First-principles data

formula  symmetry  theory  result
MoPt6Zn  P4/mmm  DFT-r2SCAN  mean Bader charge on molybdenum atoms 1.32 e; mean Bader charge on platinum atoms -0.35 e; mean Bader charge on zinc atoms 0.76 e
SrCaIr4  F-43m  DFT-r2SCAN  mean Bader charge on strontium atoms 1.32 e; mean Bader charge on calcium atoms 1.39 e; mean Bader charge on iridium atoms -0.68 e
Ti4CoIr3  I4/mmm  DFT-r2SCAN  mean Bader charge on titanium atoms 1.51 e; mean Bader charge on cobalt atoms -0.46 e; mean Bader charge on iridium atoms -1.86 e
MgPd8P2  C2/m  DFT-r2SCAN  mean Bader charge on magnesium atoms 1.60 e; mean Bader charge on palladium atoms -0.22 e; mean Bader charge on phosphorus atoms 0.10 e
Rb2Ca2AsP  P4mm  r²SCAN+rVV10  mean Bader charge on rubidium atoms 0.72 e; mean Bader charge on calcium atoms 1.37 e; mean Bader charge on arsenic atoms -2.08 e; mean Bader charge on phosphorus atoms -2.11 e
stannite CZGS  -  DFT-r2SCAN  mean Bader charge on copper atoms 0.54 e; mean Bader charge on zinc atoms 0.96 e; mean Bader charge on germanium atoms 1.36 e; mean Bader charge on sulfur atoms -0.85 e
Pd2SbTe2  C2/m  DFT-r2SCAN  mean Bader charge on palladium atoms -0.26 e; mean Bader charge on antimony atoms 0.46 e; mean Bader charge on tellurium atoms 0.03 e
BaGa4Sb2O12  I4/m  DFT-r2SCAN  mean Bader charge on barium atoms 1.70 e; mean Bader charge on gallium atoms 2.02 e; mean Bader charge on antimony atoms 3.07 e; mean Bader charge on oxygen atoms -1.32 e
MgCrRh4In2  P4/mmm  DFT-r2SCAN  mean Bader charge on magnesium atoms 1.61 e; mean Bader charge on chromium atoms 0.96 e; mean Bader charge on rhodium atoms -0.92 e; mean Bader charge on indium atoms 0.56 e
Mg2Ni3Ge  P63/mmc  DFT-r2SCAN  mean Bader charge on magnesium atoms 1.59 e; mean Bader charge on nickel atoms -0.87 e; mean Bader charge on germanium atoms -0.57 e
CaPbSn2S4  P2/m  r²SCAN+rVV10  mean Bader charge on calcium atoms 1.51 e; mean Bader charge on lead atoms 1.00 e; mean Bader charge on tin atoms 1.09 e; mean Bader charge on sulfur atoms -1.17 e
KBe2B3O7  C2/c  DFT-r2SCAN  mean Bader charge on potassium atoms 0.88 e; mean Bader charge on beryllium atoms 1.76 e; mean Bader charge on boron atoms 2.43 e; mean Bader charge on oxygen atoms -1.67 e